DFT results

RPBE + transition-state theory with r2SCAN vibrations run on Si adatom on the Si termination of C11b-WSi2(112), most stable rearrangement of the surface atoms found with 1×1 periodicity (remark: the same calculation in r2SCAN missed its lab check on pure metals' adatoms; this form of the face wouldn't be stable in equilibrium) finished: log10 of the defect diffusivity perpendicular to [11-1] in cm²/s at 300 °C = -6.4
r2SCAN + transition-state theory with r2SCAN vibrations run on molybdenum disilicide (MoSi2) [I4/mmm], Si self-interstitial (remark: this method missed its lab check on diffusion in compounds) finished: log10 of the defect diffusivity in the basal plane in cm²/s at 300 °C = -5.6